Se in place of Cu at a Σ5 symmetric tilt grain boundary in FCC Cu (boundary plane (210), tilt axis [001]) (1 Se per 0.14 nm² of GB, tension ⊥ GB, 0 K, fixed lateral cell, 30-site bicrystal, min. lateral size 3.6 Å, GB–GB distance 12 Å, ε = 0 at the clean bicrystal's length) was studied in r2SCAN, where its most-stretched Cu–Cu bond length at 0% strain equals 2.86 Å and its max. cavity radius r_max (to nearest nucleus, ε = 0%) equals 2.1 Å.
the aqueous cleavage of the Si-F bond of Si(OH)3-F by water (helped by F⁻) (3 extra explicit H2O, [etchant] = 1 M, associative pathway) was studied in ωB97M-V/SMD//B3LYP-D4 (remark: this method missed its lab check), where its electronic energy of the product complex relative to the isolated reactants equals -54.3 kJ mol⁻¹.
Within r2SCAN on r2SCAN+rVV10 geometries, a Cl atom (bonded to W) of intact adsorbed WCl6 on OH-terminated m-HfO2(-111) (terminal OH: 2.3 nm⁻², bridging OH: 2.3 nm⁻²) (adsorbate coverage of 0.76 per nm²) (remark: at best metastable, as a reacted form is lower; a bond of the surface opens) is found to have a ground-state QTAIM charge of Cl of -0.46 e.
Within r2SCAN, Ti diffusion along the Σ5 (001) twist grain boundary in fcc Rh (remark: this method missed its lab check) is found to have an excess energy of Ti on a substitutional site over the most favorable Ti configuration there of 0.00 eV and an energy of substitutional Ti paired with an Rh-site vacancy, relative to the lowest-energy Ti state there of 1.24 eV.
A Zn atom (neighbours O at 1.94, 1.96 and 1.98 Å; nearest metal Zn at 2.64 Å; 1.86 Å from the defect) with the most spin in its sphere at an O vacancy with one H 2.1 Å away (charge 0; as H on metal; the missing O was bonded to 1 In, 1 Ga and 2 Zn; the metals nearest to the vacant site are Zn at 1.6 Å, Zn at 1.9 Å, In at 2.2 Å, Ga at 3.0 Å and Ga at 3.5 Å) in amorphous oxide with a metal composition of In:Ga:Zn = 1:1:2 was studied in LAK on r2SCAN geometries (remark: not checked against measurements; a learned potential made the glass; it may ionize in a larger cell; the isotropic part lacks core polarization; this form is never the stable one in HSE06), where its Fermi contact term a_iso for ⁶⁷Zn equals 247 MHz, its smallest-magnitude ⁶⁷Zn A-tensor principal component equals 235 MHz, its ⁶⁷Zn hyperfine tensor eigenvalue of second-largest magnitude equals 236 MHz and its ⁶⁷Zn HFC tensor principal value of greatest magnitude equals 269 MHz.
Within HISS, a-In2O3:O_i (at a site where it rests at charge 0 as a peroxide ion, with O bonded to In at 2.20 Å, In at 2.49 Å, In at 2.58 Å, In at 2.65 Å, and O bonded to In at 2.21 Å, In at 2.27 Å, In at 2.31 Å) (remark: a learned potential made the glass; not checked against measurements, and a related check on crystals missed; a single hole may be bound too weakly; one site in one model; a lower form of another sort isn't counted) is found to have a charge-state transition level (0/-1) under the CBM of 0.24 eV, a charge-state transition level (-1/-2) under the CBM of 1.73 eV, a charge-state transition level (0/-1) referenced to the VBM of 2.62 eV and a charge-state transition level (-1/-2) referenced to the VBM of 1.13 eV.
An N atom (bonded to 2 H and N) of intact adsorbed N2H4 on F-terminated α-cristobalite SiO2(101) (4.9 F/nm²) (adsorbate coverage of 0.61 per nm²) was studied in HSE06 ΔSCF on r2SCAN+rVV10 geometries (remark: not checked against measurements), where its BE(N 1s) − BE(N 1s, N bonded to 2 H and N in N2H4 gas) equals 1.26 eV.
Within HSE06 on r2SCAN geometries, an In atom (bonded to 5 O; 3.41 Å from the defect) at an O vacancy with one H 2.8 Å away (charge -1; as H on metal; the missing O was bonded to 1 In, 1 Ga and 2 Zn; the metals nearest to the vacant site are Ga at 1.5 Å, In at 1.8 Å, Zn at 2.7 Å, Zn at 2.9 Å and Zn at 3.0 Å) in amorphous oxide with a metal composition of In:Ga:Zn = 3:1:2 (remark: such values missed their lab check, which had only other elements; a learned potential made the glass; it may ionize in a larger cell; metals trap two of the electrons, and in HSE06 such forms are almost never as stable as charge +1; the sign means little, as η is near 1) is found to have a C_Q (e²qQ/h) of ¹¹⁵In of -155 MHz.
Within PBEsol + Landauer transport, S at the (21-31) twin GB in Ru (hcp) (interstitial solute, 1.07×10¹⁴ atoms/cm²) (remark: the same calculation in r2SCAN missed its lab check on pure metals' clean boundaries; may not be converged) is found to have an additional specific resistance due to the solute of -0.007 fΩ m², a resistance-area product of 0.760 fΩ m², a mean electron reflection probability of 53.4 % and a ballistic Landauer conductance per unit area of 0.7034 ×10¹⁵ S/m².
Within r2SCAN+rVV10, an O atom (in O4Ru; bonded to Ru, and to Si of the surface; O-Ru 2.04 Å, O-surface Si 1.60 Å; one of 2 alike) of reacted RuO4 (inserted into a surface Si-Si bond) on bare Si(100), with buckled dimers (p(2×2)) (coverage 0.85 per nm²) (remark: other products may be lower) is found to have a height relative to the topmost heavy atom of the surface before adsorption of 1.3 Å.
Si-Si bond oxidation in an aqueous medium with HO2⁻ as the oxidant (silicon represented by a SiH2(SiH3)-SiH3 cluster) (1 M etchant, +2 explicit H2O, multi-step oxidation) was studied in PBE0-D3(BJ)/SMD//B3LYP-D4 (remark: this method missed its lab check; the vibrations don't confirm a saddle), where its free energy of the Si–O bond-forming transition state TS1 relative to the isolated reactants at 25 °C equals 36.0 kJ mol⁻¹.
The point defect Ga_P in InP (charge -1, spin 1/2, about C1 symmetry, nucleus: P with 4 In at 2.55 to 2.62 Å, 4.09 Å from the atom with the most spin) was studied in PBEsol on HSE06 geometries, where its N↑ − N↓ in the atom's Voronoi cell equals 0.056 electrons.